{"formula": "C vacancy with added 4 H near the interface of SiO2 on the polar faces of 4H-SiC", "case": "at a depth of 3.8 Å in 4H-SiC, measured from interface 1 between its Si face (0001) and SiO₂", "xc": "HSE06 hybrid DFT", "remark": "one site in one model; a metastable level; this method missed its lab check", "(+2/+1) charge transition level above the VBM of 4H-SiC [eV]": 1.49}